When neutral V_Fe in Fe13Ge3 (space group Pm-3m, #221) (site 8g at 0.25 0.25 0.25, Fe-rich) is calculated with r²SCAN, the unrelaxed formation energy is 1.17 eV and the change of net moment is -2.2 μB. We ran r²SCAN on neutral V_Zr in Co3ZrB2 (space group P6/mmm, #191) (Zr-rich) (remark: Another defect let the crystal relax to a form that is 6 meV per atom lower, so the crystal may be unstable, though in a metal so small a gain may come from the sampling of k-points) and found that its unrelaxed formation energy is 5.14 eV. When neutral V_Mg in MgB2C2 (space group Cmce, #64) (site 8f at 0 0.22 0.49, Mg-rich) is calculated with r²SCAN, the unrelaxed formation energy is 3.40 eV and the change of net moment is 0.0 μB. We ran r²SCAN on neutral V_Si in Ni7CoSi8 (space group P-1, #2) (site 2i at 0.32 0.24 0.88, Si-rich) and found that its unrelaxed formation energy is 2.19 eV and its change of net moment is 0.0 μB. When neutral V_P in Cu2BaP4 (space group Fddd, #70) (P-rich) is calculated with r²SCAN, the unrelaxed formation energy is 1.95 eV and the change of net moment is 0.0 μB. When neutral V_Sc in CrScC2 (space group P6_3/mmc, #194) (Sc-rich) is calculated with r²SCAN, the unrelaxed formation energy is 4.44 eV and the change of net moment is 1.4 μB. We ran r²SCAN on a neutral La vacancy in LaHo3S6 (space group P21/m) (La-rich) and found that its unrelaxed formation energy is 9.97 eV. When neutral V_Rh in quasi-skutterudite Sn13Rh4Sr3 (space group Pm-3n, #223) (Rh-rich) is calculated with r²SCAN, the unrelaxed formation energy is 2.60 eV and the change of net moment is 0.0 μB. When a neutral O vacancy in Sr7Ir4O19 (space group P-1) (site 2i at 0.18 0.4 0.11, O-rich) is calculated with r²SCAN, the unrelaxed formation energy is 2.97 eV and the change of net moment is 0.0 μB. When neutral V_O in Ni3O8 (space group R-3, #148) (site 6c at 0 0 0.09, O-rich) is calculated with r2SCAN+U, the unrelaxed formation energy is 1.63 eV and the change of net moment is 0.0 μB. When neutral V_Al in Al6Ca10Ge9 (space group R-3m, #166) (site 18h at 0.07 0.93 0.64, Al-rich) is calculated with r²SCAN, the unrelaxed formation energy is 1.47 eV. When neutral V_Mn in MnSrSbF (space group P4/nmm, #129) (Mn-rich) is calculated with r²SCAN, the unrelaxed formation energy is 2.06 eV.